Simulation summary

AM05 run on TiSi (Cmmm) finished: near-Fermi-level density of states (DOS, window half-width ≈ 0.2 eV) = 0.585 states/eV per atom, avg. Fermi velocity vF = 4.362 10⁵ m/s
DFT-PBEsol run on IrMoO5 (Amm2), biaxially strained by -1.6% in the (001) plane (remark: doubtful) finished: near-Fermi-level density of states (DOS, window half-width ≈ 0.2 eV) = 0.246 states/eV per atom